HSE06 predicts that a Zr2InN(11-20) slab [R-3m] (4.9 Å slab) (remark: doubtful: it includes the strain energy of another functional's geometry) has a γ_surf of 1.66 J/m2.